Si2Cl6 on H-terminated Si0.5Ge0.5(100)-(2×1), with one H per dimer atom, adsorbed as the whole molecule, 0.82 per square nanometre
functional: r2SCAN+rVV10
remark: one random arrangement of the alloy
minimum non-bonding separation of adsorbate Si from surface H: 2.67 angstrom
largest change in Si-Si bond length on adsorption: 0.034 angstrom
largest Δd(Si-Cl) on adsorption: 0.007 angstrom

vanadium trialuminide (I4/mmm), substitutional Cl impurity at the Al site, Wyckoff position 2b (Al), D0_22 phase
functional: PBEsol + defect scattering theory
remark: not checked against measurements; only the initial slope, as a whole at.% may add far less; it's magnetic in only some functionals
direction-averaged residual resistivity per atomic percent in the dilute limit: 383 μΩ cm per at.%

InGaZnO4 in a low-density amorphous state at 5.53 g/cm³, In atom (bonded to 5 O at 2.07 to 2.21 Å), defect-free quenched configuration #3
functional: r2SCAN meta-GGA
remark: such values missed their lab check, which had only other elements; a learned potential made the glass
C_Q (e²qQ/h) of ¹¹⁵In: 311 MHz
asymmetry parameter of the nuclear quadrupole interaction: 0.66

isolated slab with 5 metal-atom layers built from bulk ferroelectric Pca21 ZrO2 in the (111) orientation, polar c axis, +1.5% in-plane biaxial strain, 1 OH⁻ on the P+ face and 1 H⁺ on the P− face per 47 Å²
functional: r2SCAN+rVV10
remark: not checked against measurements
cation interlayer distance d_1,2, counted from the positive polar face: 2.946 angstrom
cation interlayer distance d_2,3, counted from the positive polar face: 2.921 angstrom
cation interlayer distance d_3,4, counted from the positive polar face: 2.932 angstrom
cation interlayer distance d_4,5, counted from the positive polar face: 2.917 angstrom

atomic nitrogen on chlorine-terminated silicon (111) with one chlorine per top-layer silicon atom, areal density of adsorbates: 0.87 nm⁻²
functional: r2SCAN+rVV10
remark: a bond of the surface opens; some Bader basins are ill defined
Q_Bader(adsorbate), net: -2.40 e

polar orthorhombic (Pca21) HfO2 with Gd on 3.12% of the cation sites and Ta on 3.12% of the cation sites, stress-free, one quasi-random Hf30GdTaO64 cell, single domain, axis 1 the long one and 3 along the polarization as counted from fluorite
functional: DFT (PBEsol)
remark: not checked against measurements
C44: 90 GPa
C55: 90 GPa
C66: 131 GPa

La-Nb co-doped m-ZrO2 (P21/c), 6.25 cat% La and 6.25 cat% Nb, cell and ions relaxed to zero stress, single Zr28La2Nb2O64 SQS cell
functional: r2SCAN meta-GGA
mean strain-clamped static permittivity, electronic plus ionic: 22.4
lowest principal static κ at fixed strain: 17.9
intermediate principal static dielectric constant (strain-clamped): 23.4
highest principal static k value at fixed strain: 25.8

perovskite PbZrO3, stress-free, space group R3c, pseudocubic axes a ≤ b ≤ c, single domain at 0 K and fixed strain
functional: r2SCAN+rVV10 with PBEsol's Born charges and ε∞
remark: not checked against measurements; the cell is polar, so this may be a frozen ferroelectric's response
b-axis large-signal dielectric constant κ for a ±1 MV/cm field swing: 86.7
polarisation response to a 1 MV/cm field along b, in the less polarisable sense: 5.63 μC/cm²
energy stored per unit volume in a 1 MV/cm field along the stiffer of the ±b directions: 2.69 J/cm³
P(1 MV/cm) − P(0) along the softer sense of b: 9.54 μC/cm²
W_st (1 MV/cm, E ∥ b, softer sense): 5.47 J/cm³

bare Al(111), reaction SiMe3(NMe2) → SiMe3* + NMe2* (dissociative adsorption), 1.10 nm² cell
functional: r2SCAN+rVV10
d(Si–N) at the TS (bond cleaved): 2.33 angstrom
lower bound on the imaginary frequency of the transition state: 155 1/cm

gaseous PtCl2(CO), name: carbonyldichloroplatinum
functional: ωB97M-V//ωB97X-D3(BJ)
remark: not checked against measurements
vertical IP: 10.06 eV
adiabatic ionization energy: 9.89 eV
EA (vertical): 2.51 eV
AEA: 3.18 eV
anion vertical electron detachment energy (VEDE): 3.75 eV

the gas-phase abstraction Ru(cymene)(chd) + H → Ru(cyclo[C(CH(CH2)(CH3))CHCHC(CH3)CHCH])(chd) + H2, chd: 1,3-cyclohexadiene, cymene: p-cymene
functional: r2SCAN-D4//ωB97X-D3(BJ)
remark: the same calculation in ωB97M-V missed its lab check on activation energies
ΔH‡(298 K) relative to separated reactants on the doublet surface: 9.7 kJ mol⁻¹

reaction Ru(C6H6)(chd)* → Ru(cyclo[CH2CHCHCHCHCH])(C6H6)* + H* on Ru(0001) precovered with 7.5 H per nm², 1.59 nm² cell, chd: 1,3-cyclohexadiene
functional: harmonic transition-state theory on r2SCAN+rVV10//rev-vdW-DF2
remark: the same calculation in rev-vdW-DF2 missed its lab check on clean surfaces' barriers; any barrier to entering the layer is left out; may be too fast, as any rise to the separated fragments isn't counted
log10 of the reactive sticking coefficient at 300 °C, neglecting site blocking by the layer: 0.0

polar Pca2₁ phase of HfO2 with 6.25 cat.% Mn and compensating vacancies on 3.12% of O sites, cell and ions relaxed to zero stress, single Hf30Mn2O62 SQS cell
functional: r2SCAN+rVV10
average transverse effective charge Z*_T of Mn: 2.44 e
average transverse effective charge Z*_T of Hf: 5.16 e
average transverse effective charge Z*_T of O: -2.57 e

the Σ3 (55-1)/(117)[1-10] asymmetric tilt grain boundary in rock-salt HfN
functional: RPBE
remark: not checked against measurements; the cut leaves faces that lie above the crystal's plain ones
work of separation: 2.91 J m⁻²

gas-phase reaction RhI3 → RhI2 + I
functional: ωB97M-V//PBE0-D3(BJ)
remark: not checked against measurements; unsure, as CCSD(T) disagrees; a ground state's spin is unsure
reaction enthalpy at 298 K: 144.5 kJ mol⁻¹

gas-phase reaction Ir(EtCp)(chd) + H2 → IrH(chd) + EtCpH, chd: 1,3-cyclohexadiene
functional: r2SCAN-D4//PBE0-D3(BJ)
remark: not checked against measurements
reaction enthalpy at 298 K: 237.2 kJ mol⁻¹

clean β-Si3N4(0001) slab, band of the rock of CH3 bonded to C (mixed with the C-C stretch of CH3 bonded to C; the 3rd highest in wavenumber of 4 such; 5 modes per cell) at the reacting site after the step Hf(NEtMe)4 → Hf(NEtMe)3* + NEtMe*, cell area 1.5 nm²
functional: DFT (PBEsol)
remark: such values missed their lab check in r2SCAN+rVV10; the product may have lower forms
intensity-weighted centroid of the harmonic frequencies: 1019 1/cm

gaseous PH(SiH3), name: hydrido(silyl)phosphorus
functional: binary-encounter-Bethe (BEB) theory on Hartree-Fock orbitals with an ωB97M-V threshold
remark: not checked against measurements
total electron-impact ionization cross section at 70 eV: 8.68 Å²
total electron-impact ionization cross section at 100 eV: 7.97 Å²
total electron-impact ionization cross section at 200 eV: 5.81 Å²
total electron-impact ionization cross section at 500 eV: 3.19 Å²
total electron-impact ionization cross section at 1000 eV: 1.88 Å²

Si–N bond-breaking reaction of Si(OH)3-NH2 (a cluster representing silicon nitride) with HF and acetic acid in water, reactants plus 3 explicit H2O, preformed etchant complex conc. 1 M, associative mechanism
functional: ωB97M-V/SMD//B3LYP-D4
remark: this method missed its lab check; the change with temperature is unreliable; ωB97M-V's Si-N barriers are far below those from measured etch rates
largest free energy barrier at 80 °C measured from the reactants or any preceding minimum: 12.9 kJ mol⁻¹
lg(k/s⁻¹) per bond from Eyring theory at 80 °C and c(preassociated etchant) = 1 mol/L: 11.0

gas-phase dissociation TaCl(OMe) → Ta(OMe) + Cl
functional: PBE0-D3(BJ)//ωB97X-D3(BJ)
remark: not checked against measurements; a ground state's spin is unsure
BDE at 0 K: 5.42 eV

joint attack of aqueous HF and H3O⁺ on cluster-modeled low-k organosilicate (SiF3-CH3) with Si-C bond rupture, reactants plus 3 explicit H2O, preformed etchant complex conc. 1 M, associative mechanism
functional: ωB97M-V/C-PCM//B3LYP-D4
remark: this method missed its lab check
largest free energy barrier at 25 °C measured from the reactants or any preceding minimum: 165.1 kJ mol⁻¹
lg(k/s⁻¹) per bond from Eyring theory at 25 °C and c(preassociated etchant) = 1 mol/L: -16.1

gas-phase reaction SnMe3(vinyl) → SnHMe3 + C2H2
functional: transition-state theory on ωB97M-V//PBE0-D3(BJ)
remark: not checked against measurements
log10 of the first-order rate coefficient at the high-pressure limit, in s⁻¹, at 200 °C: -23.4
log10 of the first-order rate coefficient at the high-pressure limit, in s⁻¹, at 300 °C: -17.0
log10 of the first-order rate coefficient at the high-pressure limit, in s⁻¹, at 400 °C: -12.4

second intermediate in In–Sb bond cleavage of InCl2(H2O)-SbH2 (InSb cluster model) by HBr in water, 3 further explicit waters, etchant at 1 mol/L, its parts already together, a path on which the metal first binds the new group; at this point: with the bond whole and a new group other than water on the metal
functional: ωB97M-V/SMD//B3LYP-D4
Wiberg bond index of the In–Sb bond to the leaving group: 0.47
IAO atomic charge at the In centre: 1.02 e
IAO charge on the leaving Sb: 0.52 e
WBI(In–Br, new bond): 0.67

bare C54 TiSi2(001) surface, tricarbonyl(trimethylenemethane)ruthenium adsorbed on a full inhibitor layer of acetylacetone (enol) (bound by Hacac → C5H7O2* + H*; 2.6 per nm²), 1.57 nm² supercell, gas pressure 10 Pa
functional: transition-state theory on r2SCAN+rVV10
remark: not checked against measurements; the slab has a lower form; with estimated vibrations
log10(equilibrium coverage) of the molecularly adsorbed species at 250 °C, as a fraction of sites and with reactions neglected: -8.7

a-SiO2 functionalized with OH at 4.1 groups/nm², Hf atom (in C3H8HfN; bonded to N, and to 4 O of the surface) of the adsorbed product of the step O-H* + (O)2Hf(NEtMe)2* → (O)3Hf(NEtMe)* + HNEtMe (earlier: Hf(NEtMe)4 binds at O-H and loses NEtMe as HNEtMe, then the grafted group loses NEtMe as HNEtMe to another O-H), adsorbed at an areal density of 0.69/nm²
functional: r2SCAN ΔSCF on r2SCAN+rVV10 geometries
remark: its lab check passed, but had no case like this; one small patch, and a learned potential made the glass; the surface is metastable, as it has a lower form; its calibration, in a metal, may not carry over; the product may have lower forms; less sure for a transition metal in a compound
Hf 4f7/2 core-electron binding energy (CEBE) from the adsorbate-free substrate's vacuum level on a scale anchored to one measured line: 22.44 eV

CH3N(CH3)CH2CH2NCH3* → CH3N(CH3)CH2CHNCH3* + H* on the Si-terminated CoSi2(111) surface
functional: rev-vdW-DF2
remark: not checked against measurements
ΔE of reaction with adsorbates at infinite separation: 0.19 eV

aqueous cleavage of the Si-Si bond of SiH3-SiH3 (a cluster model of silicon) by two HF, with 3 extra waters treated explicitly, 1 mol L⁻¹ preassembled etchant, direct pathway involving no adduct
functional: ωB97M-V/SMD//B3LYP-D4
remark: this method missed its lab check; the change with temperature is unreliable
largest free energy barrier at 80 °C measured from the reactants or any preceding minimum: 126.8 kJ mol⁻¹
lg(k/s⁻¹) per bond from Eyring theory at 80 °C and c(preassociated etchant) = 1 mol/L: -5.9

Ir(111) slab with adsorbed atomic C
functional: rev-vdW-DF2
shortest C–Ir bond length between adsorbate and surface: 1.93 angstrom

monoclinic HfO2 (P21/c), migration of the As interstitial, path: the lowest for long-range travel along one line, charge +3
functional: r2SCAN meta-GGA
remark: not checked against measurements
E_m: 3.32 eV
migration volume ΔV_m = ∂E_m/∂P: 4.3 Å³
strain derivative of the migration barrier for biaxial strain in the (001) plane (tensile positive): -56 meV/%
strain derivative of the migration barrier for uniaxial stress along [100] (tensile strain positive): -6 meV/%

H3O⁺-assisted cleavage of the Si–O bond by HF in water for the Si(OSiH3)(OH)2-OH cluster model of SiO2, reactants plus 3 explicit H2O, preformed etchant complex conc. 1 M, associative mechanism
functional: LC-ωPBE-D3(BJ)/SMD//B3LYP-D4
remark: this method missed its lab check
reactant-complex free energy at 25 °C, referenced to the free reactants: 30.3 kJ mol⁻¹
relative Gibbs free energy of TS1 (Si-F bond forming and 3 H transfers, 25 °C, separated reactants set to zero): 69.5 kJ mol⁻¹
ΔG(separated reactants → intermediate adduct) at 25 °C: 22.1 kJ mol⁻¹
free energy of the second transition state (Si–O bond breaking) relative to the isolated reactants at 25 °C: 32.9 kJ mol⁻¹
relative Gibbs energy of the post-reaction complex (25 °C, separated reactants as zero): -2.9 kJ mol⁻¹

vapor-phase conversion of Rh(CH2CHCH2)(CO)2 into RhH(CH2CHCH2)(SiHCl2)(CO)2 via SiH2Cl2 oxidative addition
functional: ωB97M-V//ωB97X-D3(BJ)
Eckart tunneling correction factor for the highest transition state at 100 °C: 1
Eckart tunneling correction factor for the highest transition state at 200 °C: 1
Eckart tunneling correction factor for the highest transition state at 300 °C: 1
Eckart tunneling correction factor for the highest transition state at 400 °C: 1

MoF6(ads) → MoF5(ads) + F(ads) on Mo(110) at a NH precoverage of 5.3 nm⁻², surface cell area 1.12 nm²
functional: harmonic transition-state theory on RPBE//rev-vdW-DF2
remark: the layer rearranges into a higher form than its reference, and a lower one may exist; DFT didn't follow the whole path; the saddle is mainly another motion than the bond's breaking; may be too fast, as any rise to the separated fragments isn't counted
200 °C forward rate constant, log10(k/s⁻¹): 10.6
300 °C forward rate constant, log10(k/s⁻¹): 10.8
400 °C forward rate constant, log10(k/s⁻¹): 11.0